First-principles data

formula; symmetry; case; functional; remark; surface energy per unit area [J/m2]
zirconium(I) bromide(0001) surface; R-3m; -; r2SCAN+D4; -; 0.10
CaMg3O4; Pm-3m; (210) surface; r2SCAN+rVV10; -; 1.43
ThPt2Si2(112) surface; P4/nmm; -; r2SCAN meta-GGA; -; 1.45
ordered NiGe0.125Si0.875(20-1) surface; P-1; no spin; r2SCAN meta-GGA; -; 1.90
Sc3Te(112) surface; Cmcm; -; r2SCAN+rVV10; -; 1.14
Ti2Nb2C3(101) surface; C2/m; -; r2SCAN meta-GGA; -; 2.20
CaFe4Al8(101) surface; I4/mmm; -; r2SCAN meta-GGA; -; 1.70
Sr3Bi5(011) surface; Fdd2; -; r2SCAN meta-GGA; -; 0.36
BaZnSbF; P4/nmm; (102) surface; r2SCAN+rVV10; -; 0.54
ZrGaAl2(112) surface; I4/mmm; -; r2SCAN meta-GGA; -; 1.51
Sc2SnO2(105) surface; I4/mmm; -; r2SCAN meta-GGA; -; 1.05
KPtSb2; Cmcm; (010) surface; r2SCAN+rVV10; -; 0.55
NiZnSn; F-43m; (331) surface, no spin; r2SCAN meta-GGA; -; 1.18
LuNiO3; Pnma; (101) surface; r2SCAN meta-GGA; -; 1.77
Ti3GaN(110) surface; Pm-3m; -; r2SCAN meta-GGA; -; 2.07
Ni2CrS4(011) surface; Imma; -; r2SCAN meta-GGA; -; 1.02
ordered In0.75Ga1.25O3(100) surface; Ia-3d; -; r2SCAN meta-GGA; -; 1.37
Tm3Pd4Ge4(114) surface; Immm; -; r2SCAN meta-GGA; -; 1.37
Ta4MoSb4(110) surface; I4/m; -; r2SCAN meta-GGA; -; 0.72
Cu9In11Se20(130) surface; I-4; -; r2SCAN meta-GGA; -; 0.33
CdSnBiAs; R3m; (11-26) surface; RPBE; perhaps lowered by a distortion; 0.10
La2MgGeO6(10-14) surface; R-3; -; r2SCAN+rVV10; -; 1.47
indium(I) tetrafluoroborate(210) surface; Pnma; -; r2SCAN meta-GGA; -; 0.10
Sc5As4Te(010) surface; Immm; -; r2SCAN+rVV10; -; 0.76
NiGaGe(100) surface; F-43m; no spin; r2SCAN meta-GGA; -; 1.50
Sm3InC(100) surface; Pm-3m; -; r2SCAN meta-GGA; -; 1.04
Ba4B11O20F(110) surface; Cmc21; -; r2SCAN meta-GGA; -; 0.76
Dy2Ta3Ge4(010) surface; Pnma; -; r2SCAN meta-GGA; -; 1.55
Zr5Sn3P; P63/mcm; (11-22) surface; r2SCAN meta-GGA; -; 1.50
SnIr2O6(0001) surface; P-31m; -; r2SCAN+rVV10; -; 1.21
ScHf(10-12) surface; P-6m2; -; GGA-PBEsol; -; 1.71
N6SO2; C2/c; (110) surface; r2SCAN+rVV10; perhaps lowered by a distortion; 0.14